RPBE at r2SCAN's lattice run on low quartz (silica), defect pair of a substitutional B impurity at the Si site and a substitutional B impurity at the Si site (BSi–BSi), charge -1, C1 symmetry, local vibrational mode: the highest of 3, in a phonon gap (remark: its lab check passed, but had no case like this) finished: harmonic vibrational wavenumber = 891 1/cm
r²SCAN run on amorphous InGaZnO4, O atom (bonded to 1 In and 2 Ga; 3.80 Å from the defect) at an O vacancy (charge 0; the missing O was bonded to 3 In and 1 Ga; nearest metals In at 1.7 Å, In at 2.2 Å, Ga at 2.2 Å, In at 2.3 Å and Ga at 3.5 Å) (remark: not checked against measurements; a learned potential made the glass; it may ionize in a larger cell; with the core hole its sign may differ) finished: O 1s binding energy shift in the initial-state approximation, relative to the O mean in the pristine film = 0.18 eV, initial-state O 1s core-level shift (CLS) from the same atom's binding energy in the pristine structure = -0.06 eV